TaN (P-6m2), Ru migration by the vacancy mechanism, on Ta's site, paired with a vacancy of Ta; PBEsol on r2SCAN geometries (remark: not checked against measurements); impurity–vacancy binding energy (positive if attractive) 1.26 eV
amorphous indium gallium zinc oxide with an atomic ratio of In:Ga:Zn = 3:1:2, Zn atom (bonded to 4 O; 3.55 Å from the defect) at an O vacancy (charge +2; the missing O was bonded to 2 In and 1 Ga; nearest metals In at 2.3 Å, In at 2.4 Å, Ga at 2.6 Å, Zn at 3.4 Å and Ga at 3.5 Å); HSE06 on r2SCAN geometries (remark: such values missed their lab check; a learned potential made the glass; the sign means little, as η is near 1); C_Q(⁶⁷Zn) -11.8 MHz
ionizing collision of an electron with a free CoOBr2 molecule producing CoBr2 + O⁺ + 2e; r2SCAN-D4//ωB97X-D3(BJ) (remark: not checked against measurements); thermochemical reaction threshold ΔE(0 K) 16.66 eV
2-atom zinc nucleus on the clean AlN(10-10) surface, most stable of the structures adsorbed flat; r2SCAN+rVV10; r_min(Zn-Zn) within the cluster 2.92 Å; nearest-neighbour distance to surface N 2.11 Å; Q_Bader of the cluster -0.07 e; net spin magnetisation of the cluster by Hirshfeld partitioning 0.0 Bohr magnetons; metal–support adhesion energy of the whole cluster, with the free cluster held in its adsorbed shape (positive if bound) 2.03 eV